Calculated properties

Formula & Case & Functional & Remark & Energy change from the stoichiometric interface, relative to H$_{2}$ at 0 K, uncorrected [eV per H added] \\
\hline
short-circuited W(110)/Pca2_1-ZrO$_{2}$(001)/W(110) heterostructure & 8 cation planes thick, bcc W strained to fit the film, abrupt single-domain model, polarization counted from cubic fluorite, with 1/2 H added for each outermost cation at its top interface, polarized toward the top interface & r²SCAN+rVV10 & not checked against measurements; includes any change in the interface's reconstruction & -0.70 \\